First-principles data

Calculations on wurtzite-structure AlN with an overall cation-site La fraction of 25% and the dopants filling adjacent cation layers along c in turn (σ = 0, Al$_{36}$La$_{12}$N$_{48}$ supercell) with HSE06 on r2SCAN+rVV10 geometries (remark: this method missed its lab check) yield a calculated band gap (counting any defect levels) of 2.06 eV.

Calculations on interstitial Li (Li$_{i}$) diffusion in zinc-blende GaAs (path: the lowest for long-range travel, charge +1) with HSE yield a migration barrier of 0.52 eV.

With r2SCAN+rVV10, we obtain for one HF molecule in a-SiCN:H (39 at.% H, Si$_{36}$N$_{22}$C$_{28}$H$_{54}$) (one cell's bottleneck site, center-to-nearest-atom distance 2.02 Å in the unperturbed glass, closest contact pair H/H at 1.86 Å, evaluated at the saddle point) (remark: the glass is a bond-switching model; for the intact gas, which may also react with the glass; a lower path may be missing) a Bader charge of the molecule of -0.04 e, a bond length in the molecule of 0.942 Å, a largest displacement of an atom of the glass of 0.27 Å and a strain energy of the glass of 0.06 eV.

With harmonic transition-state theory on optB88-vdW//rev-vdW-DF2, we obtain for the elementary step CH$_3$NH$_2$* + * → CH$_2$NH$_2$* + H* on Al$_3$Ta(110) with Al termination (remark: the same calculation in rev-vdW-DF2 missed its lab check on barriers; a lower minimum than the products' lies just after the saddle) a log10 of the backward rate constant in s⁻¹ (300 °C, per site at unit coverages) of 2.0.

With DD-PBE0 on HSE06 geometries, we obtain for interstitial O in beta-Si3N4 [P63/m] (charge +1, spin 1/2, about C1 symmetry) a net spin on all the N atoms of 0.76 electrons, a net spin on all the O atoms of 0.22 electrons and a net spin on all the Si atoms of 0.02 electrons.

Calculations on bilayer SnS$_2$ in the antiparallel AbC CbA configuration (ε$_{biaxial}$ = -4%, registry given bottom first, anions in caps) with optB86b-vdW (remark: not checked against measurements; sensitive to the choice of valence shells) yield an energy relative to AbC AcB stacking of 67.60 meV per unit cell and an interlayer spacing between the facing atomic planes of 3.649 Å.

Calculations on an N atom (bonded to H and 2 C; donating an H bond to F) of intact adsorbed imidazole on amorphous SiO$_2$ surface at a coverage of 4.1 F atoms per nm² (adsorbed at a surface density of 0.69 × 10¹⁴ per cm²) with r2SCAN ΔSCF on r2SCAN+rVV10 geometries (remark: its lab check passed, but had no case like this; one small patch, and a learned potential made the glass; the surface is metastable, as it has a lower form) yield a core-level N 1s binding energy (from the vacuum level of the adsorbate-free surface, calibrated to one measured line) of 407.82 eV.

Calculations on hcp Ru (11$\bar{2}$2)[1$\bar{1}$00] symmetric tilt grain boundary containing Ta (most stable site, solute coverage of 1 atom per 0.95 nm²) with r²SCAN yield a shortest Ta-Ru distance from the solute of 2.67 Å, a Bader charge of the Ta solute of 1.41 e and a Voronoi volume of the Ta solute of 14.8 Å³.

Calculations on P at the Σ5 (310)[001] symmetric tilt grain boundary in fcc Cu (one solute atom per 0.81 nm²) with GGA-PBEsol (remark: the same calculation in r2SCAN missed its lab check) yield a segregation energy from a substitutional site in bulk Cu (negative if bound) (most stable site) of -0.71 eV.

With r²SCAN, we obtain for interstitial B at the metastable form of the coincidence interface of RuAl(110) with O-terminated α-quartz SiO2(0001) (one solute atom per 1.26 nm², matched at 10:6 surface cells, rotated by 0°, SiO2 strained by 1.1% and -1%) (remark: not checked against measurements; an idealized interface, with no sites tried inside the SiO2; the partner has distorted; the clean interface may be only metastable; may not be fully relaxed; the host has moments that may be an artifact; the interface was relaxed in a higher electronic state; the conductor would break within itself first; the fracture surfaces are metastable; the bare oxygen-rich face may have a lower form) a free-surface segregation energy from an interstitial site in bulk RuAl (negative if bound) (solute on the RuAl fracture surface) of -1.78 eV.

With rev-vdW-DF2, we obtain for the reaction C2* → 2 C* on Si-terminated Mo3Si(110) (remark: not checked against measurements) a reaction energy (each species adsorbed separately) of 1.40 eV.

Calculations on HfO$_2$ in the tetragonal P42/nmc structure with Sc replacing 6.25% of the cations, charge-balanced by vacancies on 1.56% of the O sites (0% biaxial strain relative to the polar phase's (111) plane, lowest-energy orientation for this phase, one Hf$_{30}$Sc$_2$O$_{63}$ SQS cell) with r²SCAN (remark: not checked against measurements; the tetragonal cell is distorted, and is tetragonal only on average) yield a mean optical permittivity of 4.68.